Calculated properties

gas-phase dissociative electron attachment e⁻ + Zr(SiH3)(NMe2)3 → Zr(SiH3)(NMe2)2⁻ + NMe2; ωB97M-V//ωB97X-D3(BJ) (remark: not checked against measurements); 0 K thermochemical limit for the reaction: 3.47 eV